First-principles data

Ba₃Pa₂O₅N₂ (I4/mmm) / r2SCAN shifted to the HSE06 gap / threshold energy for direct absorption of 1 per micrometer 3.65 eV / calculated excess of the optical onset over the energy gap 0.30 eV / threshold energy for direct absorption of 10 per micrometer 3.98 eV / direct absorption coefficient at 589 nm 0.00 per μm / η_max of an ideal 0.5 μm thick solar cell (direct transitions only) 0.7 %
LaAlSe₂ (lanthanum aluminum selenide) (Pm) / r²SCAN / atomic volume 25 Å3/atom
CsFe(HPO₄)F₂ (C222₁) / r2SCAN+U / band gap pressure coefficient 27.0 meV/GPa / calculated slope of E_g versus the natural logarithm of volume -1.33 eV / calculated direct band gap deformation potential ∂E_g,dir/∂ln V -1.36 eV / slope of ln(magnetic moment) vs. ln(volume) 0.01 / bulk modulus (K) 49.3 GPa
Li₅Sr₂Ag₅ intermetallic (Pmmm) / r²SCAN / shortest Li–Li distance 2.76 Å / distance between the nearest lithium and silver atoms 2.77 Å / distance between the nearest strontium and silver atoms 3.29 Å